Calculated properties

At the DFT (r2SCAN) level, ordered GaSbP₁.₂₅As₀.₇₅ (No. 25) (constrained to the Ga₄Al₄P₅As₃ lattice) shows an average DOS within approximately ±0.4 eV of the Fermi level of 0.382 states/eV per atom.
According to DFT (LDA), Cu4 Pb1 S4 Se2 Si1 (No. 8) (-2.4% (001) biaxial strain) has an average DOS within approximately ±0.4 eV of the Fermi level of 0.330 states/eV per atom.